Computed values

thermal ALD growth of Rh on the (111) face of rhodium by successive exposures to (η5-cyclopentadienyl)bis(η2-ethene)rhodium, HI and H<sub>2</sub>, doses: 10 Pa for 2 s then 100 Pa for 10 s then 100 Pa for 10 s, with 5 s purges by a mean-field microkinetic model on rev-vdW-DF2 (worse than guessing on published processes) (remark: this model missed its lab check; the model has no sink for the precursor's carbon, so any that stays limits growth; the precursor may go on decomposing, so the real window may end far lower; the film may be impure; by-products leave only because the model's crowding weakens their binding) → lowest temperature of the ALD window (scanned from 50 to 400 °C) 300 °C
Ir monomer at a close-packed step on W(110) by transition-state theory on RPBE with r²SCAN+rVV10's prefactor (remark: the same calculation in r2SCAN+rVV10 missed its lab check on barriers) → rate per path of hopping on the terrace (25 °C) 0.00047 s⁻¹, rate per path of hopping on the terrace (100 °C) 0.56 s⁻¹, rate per path of hopping on the terrace (250 °C) 1800 s⁻¹, rate per path of hopping on the terrace (400 °C) 160000 s⁻¹
pseudomorphic Cu film on W(100), film thickness 1 ML by r²SCAN+rVV10 (remark: the slab's magnetism may be an artefact) → work function 4.94 eV, shortest distance from the first layer to substrate W 2.60 Å, Bader charge per atom of the first layer -0.28 e, magnitude of the top layer's Hirshfeld spin moment per atom 0.11 μB, top layer's d-band centre relative to the Fermi level -2.65 eV
diamond cubic silicon, zinc–vacancy pair (VSi–ZnSi), charge -1, spin 1/2, about Cs symmetry, nucleus: Si with 4 Si at 2.36 to 2.38 Å, 4.01 Å from the atom with the most spin by DD-PBE0 on HSE06 geometries → net spin on the atom (in its Voronoi cell) 0.015 electrons
a shorted capacitor of polar (Pca21) Hf0.5Zr0.5O2 (001) between Mo(110) electrodes, 8 cation planes thick, ordered alloy, bcc Mo strained to fit the film, single domain, polarization counted from cubic fluorite, with Si in place of all the outermost cations at its top interface, polarized away from the top interface by LDA on r²SCAN+rVV10 geometries (remark: not checked against measurements) → shift of the top interface's electron barrier from the stoichiometric interface's -0.11 eV
conversion of the ring species cyclo[C(CH<sub>2</sub>CH<sub>3</sub>)(SiH<sub>2</sub>)CHCHCHCH]* to cyclo[C(CH<sub>2</sub>CH<sub>3</sub>)(SiH)CHCHCHCH]* with release of H* onto Ni/Si-terminated NiSi(111) by optB88-vdW//rev-vdW-DF2 (remark: not checked against measurements; the surface itself rearranges) → reaction energy (each species adsorbed separately) -0.71 eV
gaseous CF2Br2, name: dibromodifluoromethane by PBE0-D3(BJ)//ωB97X-D3(BJ) → vertical ionization energy 10.71 eV, adiabatic ionization energy 10.39 eV
HfF<sub>4</sub> bulk (space group C2/c), etch reaction HfF4(s) + 2 H2(g) → HfH2F2(g) + 2 HF(g) by RPBE//r²SCAN+rVV10 (remark: only r2SCAN+rVV10 has a lab check's verdict) → overall reaction energy per atom removed 4.65 eV
cubic yttrium oxide, substitutional titanium impurity at the yttrium site (TiY), site 8a, first coordination shell 6 × O, average site–O distance 2.28 Å by HSE06 (remark: less sure for a partly filled d or f shell; the carriers may be the host's own; a charge may not be stable; the host's gap may be too narrow; this method missed its lab check) → transition level above valence band (0/-1) 5.24 eV, transition level below conduction band (0/-1) 0.42 eV
Gd-doped wurtzite Al<sub>0.75</sub>Sc<sub>0.25</sub>N with Gd on 12.5% of cation sites, stress-free, Al<sub>30</sub>Sc<sub>12</sub>Gd<sub>6</sub>N<sub>48</sub> SQS supercell, one configuration by r²SCAN+rVV10 → volume per cation site 24.18 Å³, c/a ratio 1.522, mean internal parameter u 0.3974
4H-silicon carbide, complex of a substitutional boron impurity at the silicon site and a substitutional boron impurity at the silicon site (BSi–BSi), 4H polytype, charge -1, spin 1/2, on the hexagonal site of Si and the hexagonal site of Si, about C1 symmetry, nucleus: C with 1 B at 1.79 Å and 3 Si at 1.88 to 1.89 Å, 2.72 Å from the atom with the most spin by PBEsol on HSE06 geometries → isotropic ¹³C hyperfine coupling a 36.7 MHz, axial ¹³C hyperfine coupling b (A∥ = a + 2b) 8.61 MHz, net spin on the atom (in its Voronoi cell) 0.084 electrons
LaPd (space group No. 63) by HSE06 (remark: not checked against measurements) → ballistic conductance per area (across the (111) plane) 0.628 ×10¹⁵ S/m², ballistic conductance per area (mean over all planes) 0.581 ×10¹⁵ S/m²
bare Cu(111), full inhibitor layer of 1-octanethiol (bound by OctSH → C8H17S* + ½ H2), 1.48 nm² cell, 6.1 molecules per nm² by RPBE//r²SCAN+rVV10 (remark: r2SCAN+rVV10 missed its lab check on layers' densities and losses) → mean reaction energy per molecule 0.44 eV, reaction energy of putting back the most weakly held molecule 1.48 eV
CH<sub>2</sub>NH(a) → CH<sub>2</sub>N(a) + H(a) on HfN(100)-Hf/N by harmonic transition-state theory on r²SCAN+rVV10//rev-vdW-DF2 (remark: the same calculation in rev-vdW-DF2 missed its lab check on barriers; the program warned about an electronic state) → log10 of the forward rate constant in s⁻¹ (200 °C) -2.7, log10 of the forward rate constant in s⁻¹ (300 °C) 0.1, log10 of the forward rate constant in s⁻¹ (400 °C) 2.1, log10 of the backward rate constant in s⁻¹ (300 °C, per site at unit coverages) 0.9, log10 of the reaction probability per collision from the gas (300 °C) 0.0
atomic hydrogen adsorbed on molybdenum (110) with CN preadsorbed at 4.6 per nm², simulation cell of 1.75 nm² in the surface plane by RPBE//rev-vdW-DF2 (remark: the same calculation in rev-vdW-DF2 missed its lab check on clean surfaces; the clean surface's cell may differ in width) → change in adsorption energy from the clean surface (positive if weaker) 0.21 eV
wurtzite gallium nitride (space group No. 186), nickel interstitial (Ni<sub>i</sub>), charge +1, spin 1/2, about Cs symmetry, nucleus: Ni with 3 N at 1.92 to 1.98 Å and 6 Ga at 2.31 to 2.46 Å, part of the defect and with the most spin by DD-PBE0 on HSE06 geometries (remark: not checked against measurements) → quadrupole coupling eQVzz/h of ⁶¹Ni -56.5 MHz